Within transition-state theory on RPBE//r²SCAN+rVV10, the reaction O-WCl4* + H2S → O-WCl3(SH)* + HCl (co-reactant's ligand exchange; following O-H* + WCl5 → O-WCl4* + HCl; the grafted W is bonded to one O and one OH of the surface) on α-cristobalite SiO2(101) with single silanols (one OH per surface Si) at 4.9 per nm² (surface cell area 1.63 nm²) (remark: r2SCAN+rVV10 missed its lab check on barriers; the saddle may be that of another motion) is found to have a log10 of the reaction rate per free site in s⁻¹ from the gas at 1 Torr and 100 °C of -0.4, a log10 of the reaction rate per free site in s⁻¹ from the gas at 1 Torr and 200 °C of 0.2, a log10 of the reaction rate per free site in s⁻¹ from the gas at 1 Torr and 300 °C of 0.6, a log10 of the reaction rate per free site in s⁻¹ from the gas at 1 Torr and 400 °C of 1.0, a log10 of the rate constant in s⁻¹ from the adsorbed state at 100 °C of 4.1 and a log10 of the rate constant in s⁻¹ from the adsorbed state at 200 °C of 6.0.